Task: estimate the DFT (r2SCAN) result for rock-salt LuBi [Fm-3m].
Answer: magnetic moment 0.00 μB/atom

Q: What does DFT (r2SCAN) give for Th2CH3 [R-3m]?
A: The volume is 12.9 Å³/atom.

Task: estimate the G0W0@r²SCAN result for Y2ZnN2S [P63/mmc].
Answer: least direct gap by G0W0 from r2SCAN 3.64 eV and excess of the least direct gap over the band gap by G0W0 from r2SCAN 0.34 eV

Q: What does DFT-PBEsol give for Ir3CaB4 [No. 176]?
A: The volume is 10.9 Å³/atom.

Task: estimate the DFT (r2SCAN) result for Pd3NaH [No. 221].
Answer: volume 13.1 Å³/atom

Task: estimate the hybrid DFT (HSE06) result for AlSeO3F [No. 143].
Answer: calculated band gap 6.05 eV

Q: What does r²SCAN, of the electrons alone, at long wavelengths give for double perovskite barium zinc tungstate?
A: The refractive index is 2.137 and the birefringence is 0.000.

Task: estimate the RPBE result for Ni2ZnNaO4 [No. 12] (compare: mixture).
Answer: volume in RPBE 10.23 Å³ per atom, formation energy in RPBE -0.889 eV per atom and largest moment on an atom in RPBE 1.42 μB

Task: estimate the r²SCAN+rVV10, from the optical spectrum result for Al3ZnPt2 [No. 224].
Answer: plasma energy of the free electrons 6.96 eV

Task: estimate the DFT (r2SCAN) result for RhRuZr4 [No. 97].
Answer: magnetic moment 0.00 μB/atom

Q: What does r²SCAN+D4 give for Ga4P3SCl [No. 31]?
A: The volume is 21.6 Å³/atom.

Q: What does DFT (r2SCAN) give for SrCa2SnS4 [R-3m]?
A: The formation energy is -1.91 eV/atom.